Simulation summary

r2SCAN ΔSCF on r2SCAN+rVV10 geometries gives an Al atom (bonded to 3 C, and to N of the surface) of intact adsorbed AlMe3 on β-Si3N4(0001) with 6.0 NH2 and 6.0 NH per nm² (coverage 0.67 per nm²) (remark: not checked against measurements) an Al 2p3/2 core-level shift vs. Al bonded to 3 C in gas-phase Al(CH3)3 of -3.33 eV, an initial-state part of the Al 2p3/2 shift (relative to Al bonded to 3 C in gaseous AlMe3) of -2.07 eV and a final-state (screening) part of the Al 2p3/2 shift (relative to Al bonded to 3 C in gaseous AlMe3) of -1.26 eV.

DFT (PBEsol) predicts that Hf migration by the interstitial mechanism in CuAu-I ordered InGaAs2 in P-4m2 (an ordered alloy, path: the lowest for long-range travel within one plane, charge +2) (remark: not checked against measurements) has a migration energy ΔE_m of 0.94 eV.